Q: What does r2SCAN give for the (114) surface of CrTh$_{2}$N$_{4}$ in I4/mmm?
A: The γ$_{surf}$ is 1.34 J m⁻².

Task: estimate the r2SCAN result for Ba$_{3}$WInP$_{4}$ in P2$_{1}$/c.
Answer: cell volume per atom 30.6 Å^3/atom

Task: estimate the r2SCAN result for the (110) surface of HfFe$_{2}$Si$_{2}$ in Pbcm.
Answer: γ$_{surf}$ 2.10 J m⁻²

Q: What does r²SCAN+rVV10 give for Ga$_{3}$S$_{7}$ in Cc?
A: The decomposition energy ΔE$_{d}$ (compound minus competing phases) is 24 meV per atom and the cohesive energy E$_{c}$ is 3.65 eV/atom.